Computed values

bare TiN(100) versus amorphous Si3N4 with 4.3 NH2 and 4.3 NH per nm², initial uptake of RuO4 after the inhibitor CF3COOH (100 Pa; a layer with a one-molecule gap in each cell wherever it stays), precursor at 10 Pa | transition-state theory on optB88-vdW//r²SCAN+rVV10 (no better than guessing on published processes) (remark: r2SCAN+rVV10 missed its lab check on sticking probabilities; first steps on ideal surfaces, not a film's selectivity; one patch of a glass that a learned potential made; the slab has a lower form; this approach missed its lab check on selectivity; uptake on Si3N4 is rough; uptake on TiN(100) is rough) | orders of magnitude in uptake-rate ratio, TiN(100) over Si₃N₄, at 150 °C: 53.5 | orders of magnitude in uptake-rate ratio, TiN(100) over Si₃N₄, at 250 °C: 43.9 | orders of magnitude in uptake-rate ratio, TiN(100) over Si₃N₄, at 350 °C: 37.3